{"formula": "β-Ga2O3", "sg": "C2/m", "case": "N on O's site next to a vacancy of Ga, on the Ga site with 4 O neighbours at a mean 1.84 Å and the O site with 3 Ga neighbours at a mean 1.87 Å, net spin 1 μB at charge -1 and 0 μB at charge -2, in a metastable form at charge -2", "xc": "HISS", "remark": "one charge is never the lowest (negative U); such values missed their lab check", "vertical photoionization energy for electron emission from charge state -2 [eV]": 2.75}
{"formula": "monoclinic HfO₂", "sg": "P2₁/c, no. 14", "case": "Sr dopant on a Hf site neighboring an O vacancy defect, on the O site with 3 Hf neighbours at a mean 2.08 Å, net spin 1 μB at charge +1 and 0 μB at charge 0", "xc": "HSE06", "remark": "one charge is never the lowest (negative U); the host also self-traps holes; such energies were too low in their lab check", "vertical absorption energy for exciting a valence band electron to the defect at charge +1 [eV]": 1.89}
{"formula": "monoclinic ZrO₂", "case": "Mn dopant on a Zr site, net spin 1 μB at charge +2 and 2 μB at charge +1", "xc": "r2SCAN", "remark": "the spin is unsure; may be a broken-symmetry spin state; one charge would lose its carrier to a band; the host also self-traps holes; such energies were too low in their lab check", "vertical absorption energy for exciting a valence band electron to the defect at charge +2 [eV]": 0.49}
{"formula": "ZrHfO₄", "sg": "Pc, no. 7", "case": "Fe dopant on a Hf site, net spin 4 μB at charge +2 and 5 μB at charge +1, in a metastable form at charge +2", "xc": "DD-r²SCAN", "remark": "the same atoms are lower as another defect; may be a broken-symmetry spin state; the spin is unsure; the host also self-traps holes; such values missed their lab check", "vertical absorption energy for exciting a valence band electron to the defect at charge +2 [eV]": 2.08}
{"formula": "anatase TiO₂", "case": "Ge dopant on a Ti site, net spin 1 μB at charge +1 and 0 μB at charge 0", "xc": "HSE06", "remark": "the host also self-traps holes; such energies were too low in their lab check", "vertical absorption energy for exciting a valence band electron to the defect at charge +1 [eV]": 2.11}